DFT results

compound; space group; case; theory; remark; result
Mg and Si co-doped wurtzite Al₀.₆₇Sc₀.₃₃N (4.17% and 4.17% of cation sites, respectively); -; cell relaxed to zero stress, single Al₂₈Sc₁₆Si₂Mg₂N₄₈ SQS, lowest-energy polarization inversion path found with no imposed uniformity, 48 f.u.; GGA-PBEsol; not checked against measurements; ferroelectric switching barrier 60.4 meV per formula unit
hydroxylated α-Al₂O₃(0001) with a bridging OH density of 15.3 nm⁻²; -; "loss peak (mostly the O-H stretch of weakly hydrogen-bonded OH bonded to two Al; the lower in wavenumber of 2 such) in the infrared difference spectrum (after less before, reacting groups only, field normal to the surface, 20 cm-1 line width) of the step O-H* + O-SiMe2(NMe2)* → (O)2SiMe2* + HNMe2 (earlier: SiMe2(NMe2)2 binds at O-H and loses NMe2 as HNMe2), slab model with a cell area of 1.4 nm²"; r2SCAN+rVV10; "such values missed their lab check in r2SCAN+rVV10; the product may have lower forms"; ω_harm 3855 1/cm
(2×1)-reconstructed Si(100) surface with one Si–NH₂ and one Si–H per dimer, all Si–NH₂ on the same side of the row; -; "S atom (in F4S, which has no bond to the surface; bonded to 4 F) of reacted SF6 (split into F4S (with no bond to the surface) and 2 × F (on Si)), θ = 0.85 nm⁻²"; HSE06 ΔSCF on r2SCAN+rVV10 geometries; "its lab check passed, but had no case like this; other products may be lower; less sure, as electrons probably drifted into a level that the hole pulls down; a charge-transfer final state, so the main line may lie higher"; S 2p3/2 BE (vs. E_vac of the adsorbate-free surface, one-point calibration to experiment) 174.55 eV
hafnium boride HfB₂; P6/mmm, no. 191; rhodium impurity atoms dissolved, chemical potentials bounded by the elemental phases or spontaneous vacancy formation, competing compounds not considered; PBEsol on r2SCAN geometries; "the same calculation in r2SCAN missed its lab check; may not be converged with the cell's size; this route is in doubt"; "Hf-rich equilibrium activation enthalpy of diffusion via V_Hf, with its most stable site as the zero of energy 11.71 eV; Q (V_Hf mechanism, equilibrium, B-rich, from the most stable site) 6.55 eV"